Calculated properties

Na2MnO3 (space group C2/m) by Meep, on r²SCAN+U with the gap of HSE06 -> wire-grid extinction ratio at 365 nm 0.3 dB, wire-grid transmittance at 365 nm 96 %
La2BiTe5 (space group Amm2) by Meep, on r²SCAN+rVV10 -> wire-grid extinction ratio at 365 nm 24.3 dB, wire-grid transmittance at 365 nm 66 %
Heusler Co2MnSi (space group Fm-3m) by Meep, on r²SCAN -> wire-grid extinction ratio at 365 nm 42.6 dB, wire-grid transmittance at 365 nm 64 %
Zr3TiN4 (space group R-3m) by Meep, on r²SCAN -> wire-grid extinction ratio at 365 nm 3.4 dB, wire-grid transmittance at 365 nm 63 %
Tm3Ru2Ge3 (space group Cmcm) by Meep, on r²SCAN -> wire-grid extinction ratio at 365 nm 28.2 dB, wire-grid transmittance at 365 nm 65 %
HfS (space group Fm-3m), gap: HSE06, wavelength: 365, period: 100, width: 30, height: 150 by an index that was given by hand (remark: with an index that was given by hand) -> wire-grid extinction ratio at 365 nm 9.9 dB, wire-grid transmittance at 365 nm 53 %, film's refractive index n at 365 nm 0.17, film's extinction coefficient k at 365 nm 2.30
ScTaRu2 (space group Fm-3m), gap: HSE06, wavelength: 365, period: 100, width: 30, height: 150 by Meep, on PBEsol -> wire-grid extinction ratio at 365 nm 44.8 dB, wire-grid transmittance at 365 nm 62 %
Au (space group Fm-3m) by Meep, on r²SCAN -> wire-grid extinction ratio at 365 nm 20.9 dB, wire-grid transmittance at 365 nm 64 %
MnFe2Ge3 (space group Cmmm) by Meep, on r²SCAN -> wire-grid extinction ratio at 365 nm 31.5 dB, wire-grid transmittance at 365 nm 65 %
Pt5ZnGa2 (space group Cmmm) by Meep, on r²SCAN -> wire-grid extinction ratio at 365 nm 27.1 dB, wire-grid transmittance at 365 nm 66 %
PrZn5 (space group P6/mmm) by Meep, on r²SCAN -> wire-grid extinction ratio at 365 nm 34.1 dB, wire-grid transmittance at 365 nm 70 %
AgCdCr4Se8 (space group F-43m) by Meep, on r²SCAN -> wire-grid extinction ratio at 365 nm 22.3 dB, wire-grid transmittance at 365 nm 68 %